Calculated properties

Q: What does DFT (r2SCAN) give for an O atom (bonded to 1 In, 1 Ga and 1 Zn; 2.48 Å from the defect) at interstitial H (charge -1; as H on metal; nearest metals In at 1.9 Å, In at 2.1 Å, Ga at 2.2 Å, Zn at 3.0 Å and Zn at 3.1 Å) in amorphous In-Ga-Zn oxide (In:Ga:Zn = 5:1:3) (remark: such values missed their lab check; a learned potential made the glass; usually not the lowest form at this charge)?
A: The ¹⁷O quadrupole coupling C_Q (eQV_zz/h) is 4.28 MHz and the ηQ is 0.61.

Task: estimate the LAK on r²SCAN geometries result for an O atom (bonded to 1 In, 2 Ga and 1 Zn; 2.84 Å from the defect) at interstitial H (charge -1; as H on metal; nearest metals Ga at 1.6 Å, Zn at 1.9 Å, Zn at 2.3 Å, In at 3.0 Å and Zn at 3.2 Å) in amorphous In-Ga-Zn oxide (In:Ga:Zn = 1:1:2) (remark: such values missed their lab check; a learned potential made the glass; usually not the lowest form at this charge; includes a lasting rearrangement of the glass).
Answer: ¹⁷O quadrupole coupling C_Q (eQV_zz/h) 3.20 MHz

Q: What does DFT (r2SCAN) give for an O atom (bonded to 3 In and 1 Ga; to 2 In and 1 Ga without the defect; 3.31 Å from the defect) at an O vacancy (charge 0; the missing O was bonded to 2 In and 1 Ga; nearest metals Ga at 1.5 Å, In at 1.7 Å, In at 2.7 Å, Ga at 3.1 Å and Ga at 3.2 Å) in amorphous In-Ga oxide (In:Ga = 1:1) (remark: such values missed their lab check; a learned potential made the glass)?
A: The ¹⁷O quadrupole coupling C_Q (eQV_zz/h) is 4.19 MHz and the ηQ is 0.45.

Task: estimate the HSE06 on r²SCAN geometries result for an O atom (bonded to 3 In; to 4 In without the defect; 3.77 Å from the defect) at an O vacancy (charge +2; the missing O was bonded to 2 In and 2 Zn; nearest metals Zn at 2.2 Å, In at 2.4 Å, In at 2.4 Å, Ga at 3.0 Å and Zn at 3.5 Å) in InGaZnO₄ in the amorphous state (remark: such values missed their lab check; a learned potential made the glass; includes a lasting rearrangement of the glass; the sign means little, as η is near 1).
Answer: ¹⁷O quadrupole coupling C_Q (eQV_zz/h) 3.54 MHz

Task: estimate the LAK on r²SCAN geometries result for an O atom (bonded to 3 In; 3.06 Å from the defect) at an O vacancy (charge 0; the missing O was bonded to 3 In and 1 Ga; nearest metals Ga at 1.6 Å, In at 1.9 Å, In at 2.4 Å, In at 2.4 Å and Ga at 3.5 Å) in amorphous mixed oxide of indium, gallium and zinc in the atomic proportions 2:1:2 (remark: such values missed their lab check; a learned potential made the glass).
Answer: ¹⁷O quadrupole coupling C_Q (eQV_zz/h) 5.05 MHz

Task: estimate the HSE06 on r²SCAN geometries result for an O atom (bonded to 4 Zn at 2.00 to 2.07 Å) in non-crystalline Ga-Zn oxide of metal composition Ga:Zn = 1:5 (defect-free, melt-quenched sample 1) (remark: such values missed their lab check; a learned potential made the glass).
Answer: ¹⁷O quadrupole coupling C_Q (eQV_zz/h) -4.01 MHz

Task: estimate the r²SCAN with semicore states result for an O atom (bonded to 4 In at 2.15 to 2.19 Å) in amorphous In-Ga-Zn oxide (In:Ga:Zn = 4:1:1) (defect-free, quenched sample 4) (remark: such values missed their lab check; a learned potential made the glass).
Answer: ¹⁷O quadrupole coupling C_Q (eQV_zz/h) 1.33 MHz

Q: What does HSE06 on r²SCAN geometries give for an O atom (bonded to 4 In; 3.73 Å from the defect) at interstitial H (charge +1; as a hydroxyl; nearest metals Ga at 2.5 Å, Ga at 2.5 Å, In at 2.6 Å, Ga at 2.7 Å and In at 3.1 Å) in amorphous mixed oxide of indium, gallium and zinc in the atomic proportions 2:2:1 (remark: such values missed their lab check; a learned potential made the glass)?
A: The ¹⁷O quadrupole coupling C_Q (eQV_zz/h) is -3.04 MHz.

Task: estimate the HSE06 on r²SCAN geometries result for an O atom (bonded to 3 Ga; 2.43 Å from the defect) at an O vacancy holding two H (charge +2; as one H on metal and a hydroxyl; the missing O was bonded to 3 Ga; nearest metals Ga at 1.8 Å, Ga at 1.9 Å, Ga at 2.4 Å, Ga at 3.1 Å and Ga at 3.5 Å) in Ga₂O₃ in the amorphous state (remark: such values missed their lab check; a learned potential made the glass).
Answer: ¹⁷O quadrupole coupling C_Q (eQV_zz/h) 6.59 MHz

Task: estimate the HSE06 on r²SCAN geometries result for an O atom (bonded to 1 In and 2 Ga at 1.85 to 2.16 Å) in amorphous mixed oxide of indium, gallium and zinc in the atomic proportions 2:1:1 (defect-free, melt-quenched sample 5) (remark: such values missed their lab check; a learned potential made the glass; the sign means little, as η is near 1).
Answer: ¹⁷O quadrupole coupling C_Q (eQV_zz/h) 5.41 MHz

Task: estimate the HSE06 on r²SCAN geometries result for an O atom (bonded to 4 In; 3.11 Å from the defect) at an O vacancy (charge +2; the missing O was bonded to 3 In and 1 Zn; nearest metals In at 2.4 Å, In at 2.5 Å, In at 2.6 Å, Zn at 2.8 Å and In at 3.5 Å) in amorphous mixed oxide of indium, gallium and zinc in the atomic proportions 3:1:2 (remark: such values missed their lab check; a learned potential made the glass).
Answer: ¹⁷O quadrupole coupling C_Q (eQV_zz/h) 2.68 MHz

Task: estimate the LAK on r²SCAN geometries result for an O atom (bonded to 1 In and 3 Zn; 2.77 Å from the defect) at interstitial H (charge +1; as a hydroxyl; nearest metals Zn at 2.5 Å, Zn at 2.5 Å, Zn at 2.6 Å, Zn at 2.6 Å and Zn at 2.6 Å) in non-crystalline In-Zn oxide of metal composition In:Zn = 1:3 (remark: such values missed their lab check; a learned potential made the glass; includes a lasting rearrangement of the glass; the sign means little, as η is near 1).
Answer: ¹⁷O quadrupole coupling C_Q (eQV_zz/h) -1.74 MHz